{"compound": "w-AlN", "system": "(11-20) slab, 6.3 Å thick", "method": "MACE-MPA-0 (machine-learned potential)", "γ_surf [J/m2]": 2.11}
{"compound": "YTeCl", "space_group": "P6_3mc", "system": "(11-20) slab, 4.2 Å thick", "method": "HSE06@PBE", "electron affinity (EA) [eV]": 3.22}
{"compound": "Hf3GeO8", "space_group": "P-43m", "system": "Y_Hf, 1/6 substitution", "method": "PBE0", "calculated energy gap between occupied and unoccupied states [eV]": 0.000}
{"compound": "Ga6AsP2Sb3", "space_group": "P31m", "system": "(10-10) surface, 6.2 Å film", "method": "DFT (r2SCAN)", "remark": "doubtful: it includes the strain energy of another functional's geometry", "γ_surf [J/m2]": 0.53}
{"compound": "TaMo", "space_group": "Pm-3m", "system": "Zr substituting for Ta, 1 in 16", "method": "DFT (PBEsol)", "N(E) within ~0.4 eV of EF [states/eV per atom]": 0.721}
{"compound": "Si4Ge3C", "space_group": "P-43m", "system": "C_Si^{0}, 64-atom supercell, elemental reference states", "method": "DFT (r2SCAN)", "defect formation enthalpy ΔHf [eV]": 2.64}
{"compound": "TiCoSi", "space_group": "P-62m", "method": "DFT (PBEsol)", "remark": "doubtful: it includes the strain energy of another functional's geometry", "enthalpy of formation [eV/atom]": -0.86}
{"compound": "CoAuAs2S2", "space_group": "P2_1", "system": "(100) slab, 5.9 Å thick", "method": "DFT (PBEsol)", "electron affinity (EA) [eV]": 4.61}
{"compound": "ordered Al0.5In0.5Se", "space_group": "P1", "method": "PET-OMat-S+D3(BJ) (machine-learned potential)", "V/N [Å^3/atom]": 25.3}
{"compound": "YNbSe4", "space_group": "P2/m", "system": "freestanding sheet, 1L nanosheet", "method": "DFT-LDA", "work function [eV]": 5.93}
{"compound": "Zr3CN", "space_group": "R3c", "method": "DFT (PBE)", "enthalpy of formation [eV/atom]": -1.06}
{"compound": "HfSnSSe3", "space_group": "P3m1", "system": "Sb_Se (site 1 of 3), 1/12 substitution", "method": "MACE-MPA-0+D3(BJ) (machine-learned potential)", "substitution energy [eV]": 2.16}
{"compound": "perovskite KMgF3", "space_group": "Pm-3m", "system": "neutral K vacancy, 40-atom cell, from the pure elements", "method": "PET-OMat-S (machine-learned potential)", "defect formation enthalpy ΔHf [eV]": 5.24}
{"compound": "CoFe", "system": "slab cut parallel to the (110) plane, ~10 Å thick, outermost Fe replaced by Pt", "method": "DFT (PBEsol)", "net magnetic moment μ [μ_B/atom]": 1.74}
{"compound": "Te", "space_group": "C2", "method": "DFT (PBEsol)", "unit-cell edge length a [Å]": 7.434, "unit cell dimension b [Å]": 4.295, "lattice parameter c [Å]": 5.956, "mass density [g cm⁻³]": 6.686, "average nearest-neighbor distance ⟨dNN⟩ [Å]": 2.904, "average nearest-neighbor distance around Te (CN = 2) [Å]": 2.905, "experiment": "Te (rhombic): density 6.24 g/cm³ (293 K)"}
{"compound": "WGeSi", "space_group": "I4mm", "system": "Zn_Ge, 1/9 substitution", "method": "PET-OMat-S (machine-learned potential)", "substitution energy [eV]": 0.37}